diffusion of Al along the coincidence interface between Rh(111) and Ti-terminated TiN(111) (16:13 coincidence cell, rotation angle 13.9°, TiN strained by -0.4% and -0.4%) was studied in DFT-r2SCAN (remark: this method missed its lab check; an idealized interface; metastable, as the host can rebuild around the defect), where its migration barrier of the Al_Rh–V_Rh complex in the [-101] direction equals 1.80 eV and its migration barrier of the Al_Rh–V_Rh complex in the [1-21] direction equals 1.80 eV.